Computed values

Q: What does DFT (r2SCAN) give for an O atom (bonded to 2 In, 1 Ga and 1 Zn; 3.84 Å from the defect) at an O vacancy (charge 0; the missing O was bonded to 1 In, 1 Ga and 2 Zn; nearest metals In at 1.7 Å, Zn at 1.9 Å, Zn at 2.2 Å, Ga at 2.6 Å and In at 3.6 Å) in amorphous In-Ga-Zn-O (In:Ga:Zn = 3:2:1) (remark: not checked against measurements; a learned potential made the glass; includes a lasting rearrangement of the glass; with the core hole its sign may differ)?
A: The initial-state ΔBE(O 1s) vs. the O mean in the defect-free film is 0.36 eV and the ΔEB(O 1s, initial state) with respect to the same site in the defect-free cell is -0.18 eV.

Q: What does DFT (r2SCAN) give for an O atom (bonded to 2 Ga and 2 Zn; 3.38 Å from the defect) at an O vacancy (charge 0; the missing O was bonded to 1 Ga and 2 Zn; nearest metals Ga at 1.5 Å, Zn at 1.8 Å, Zn at 2.1 Å, Ga at 2.8 Å and Ga at 3.3 Å) in amorphous Ga-Zn oxide (Ga:Zn = 1:1) (remark: not checked against measurements; a learned potential made the glass; with the core hole its sign may differ)?
A: The initial-state ΔBE(O 1s) vs. the O mean in the defect-free film is 0.47 eV and the ΔEB(O 1s, initial state) with respect to the same site in the defect-free cell is -0.08 eV.

Q: What does DFT (r2SCAN) give for an O atom (neighbours Ga at 1.82 Å (which has 4 O), Ga at 1.95 Å (5 O), Ga at 1.96 Å (4 O); 3.38 Å from the defect) at an O vacancy holding one H (charge -1; as H on metal; the missing O was bonded to 2 Ga and 1 Zn; nearest metals Ga at 1.6 Å, Ga at 1.6 Å, Zn at 2.3 Å, Ga at 2.9 Å and Ga at 3.1 Å) in amorphous Ga-Zn-O with Ga:Zn = 5:1 (remark: not checked against measurements; a learned potential made the glass; metals trap two of the electrons; without the cell's charged background, about 0.2 eV higher per unit of positive charge; with the core hole its sign may differ)?
A: The initial-state ΔBE(O 1s) vs. the O mean in the defect-free film is -0.08 eV and the ΔEB(O 1s, initial state) with respect to the same site in the defect-free cell is -0.87 eV.

Task: estimate the DFT (r2SCAN) result for an O atom (bonded to 2 In and 2 Zn; 2.78 Å from the defect) at an O vacancy holding one H (charge -1; as H on metal; the missing O was bonded to 2 In and 2 Zn; nearest metals In at 1.9 Å, Zn at 2.1 Å, Zn at 2.1 Å, In at 2.2 Å and Zn at 3.5 Å) in amorphous In-Zn-O with In:Zn = 1:2 (remark: not checked against measurements; a learned potential made the glass; it may ionize in a larger cell; metals trap two of the electrons, and in HSE06 such forms are almost never as stable as charge +1; without the cell's charged background, about 0.2 eV higher per unit of positive charge; with the core hole its sign may differ).
Answer: initial-state ΔBE(O 1s) vs. the O mean in the defect-free film -0.47 eV and ΔEB(O 1s, initial state) with respect to the same site in the defect-free cell 0.06 eV

Task: estimate the DFT (r2SCAN) result for an O atom (bonded to 1 In and 2 Ga; 3.80 Å from the defect) at interstitial H (charge +1; as a hydroxyl; nearest metals Ga at 2.2 Å, Ga at 2.5 Å, In at 2.6 Å, Ga at 2.8 Å and Ga at 3.0 Å) in amorphous In-Ga-O with In:Ga = 1:5 (remark: not checked against measurements; a learned potential made the glass; without the cell's charged background, about 0.2 eV higher per unit of positive charge; with the core hole its sign may differ).
Answer: initial-state ΔBE(O 1s) vs. the O mean in the defect-free film 0.04 eV and ΔEB(O 1s, initial state) with respect to the same site in the defect-free cell 0.33 eV

Q: What does DFT (r2SCAN) give for an O atom (bonded to 1 Ga and 3 Zn; 2.95 Å from the defect) at an O vacancy (charge 0; the missing O was bonded to 2 Ga and 1 Zn; nearest metals Zn at 1.5 Å, Ga at 1.9 Å, Ga at 2.4 Å, Zn at 3.2 Å and Zn at 3.4 Å) in amorphous Ga-Zn-O with Ga:Zn = 1:2 (remark: not checked against measurements; a learned potential made the glass; with the core hole its sign may differ)?
A: The initial-state ΔBE(O 1s) vs. the O mean in the defect-free film is 0.54 eV and the ΔEB(O 1s, initial state) with respect to the same site in the defect-free cell is 0.09 eV.